## ordered In0.4Al0.6As0.6Sb0.4 in Imm2
AM05 results
V/N: 27.5 Å^3/atom